Computed values

hydroxylated α-cristobalite SiO₂(101) (single silanols, 4.9 OH/nm²), C atom (in a molecule with no bond to the surface; bonded to 3 H and C; one of 8 alike) of intact adsorbed Hf(NEt2)4, coverage 0.61 per nm² | r²SCAN ΔSCF on r²SCAN+rVV10 geometries (remark: not checked against measurements; at best metastable, as a reacted form is lower) | core-level C 1s binding-energy shift (relative to C bonded to 3 H and C in gaseous Hf(NEt2)4): 0.28 eV | initial-state part of the C 1s shift (relative to C bonded to 3 H and C in gaseous Hf(NEt2)4): 0.72 eV | final-state (screening) part of the C 1s shift (relative to C bonded to 3 H and C in gaseous Hf(NEt2)4): -0.44 eV